Calculations on rhombohedral Bi1 Se3 Sn1 in R-3, No. 148 with rev-vdW-DF2 yield an optical reflectivity at a wavelength of 589 nm of 44.13 %, an index of refraction at 589 nm of 4.309, an extinction coefficient at 589 nm of 1.632, an index of refraction at 193 nm of 1.178 and an extinction coefficient at 193 nm of 2.154.